DFT results

formula, space group, system, theory, density of states within about 0.2 eV of the Fermi energy [states/eV per atom]
BaOsO3, Pm-3m, at 12 GPa, BEEF-vdW, 0.830